First-principles data

According to HSE06 with r2SCAN's spin-orbit shift, the InSe/PdSe2 vdW heterojunction has a calculated Eg(PdSe2) of 2.252 eV and a calculated Eg(InSe) of 2.388 eV.

According to r²SCAN, a W3Cd/a-HfSiO4 gate stack (remark: a learned potential made the glass; this method failed a lab check: effective work function on HfO₂) has an effective work function (EWF) of 4.025 eV.

According to r2SCAN+rVV10, the ZrO2(111) (Fm-3m)/HfS2 monolayer interface (remark: it rests on a soft mode; this method missed its lab check) has an out-of-plane static dielectric constant of the film of 37.4.

According to r2SCAN+rVV10 with HSE06 band edges, Pnma Co2Si(100) on Pm-3m KHgF3(100) (remark: this method failed a lab check: a barrier's change between two metals on one substrate) has a barrier height ΦBn of 0.15 eV and a barrier height ΦBp of 2.01 eV.